Calculated properties

## TS of the silylation ZrF4(g) + SiHCl3(g) → Zr(SiCl3)F3(g) + HF(g), singlet PES, step 1/2
ωB97X-D3(BJ) results
Zr-F bond length (bond that breaks during the reaction): 2.25 Å
Mayer bond order of the Zr–F bond broken in the reaction: 0.33
H-Si bond length (bond that breaks during the reaction): 1.87 Å
Mayer bond order of the H–Si bond broken in the reaction: 0.43
r(Zr–Si) for the bond made in the reaction: 3.36 Å
Mayer bond index of the Zr-Si bond that the reaction creates: 0.00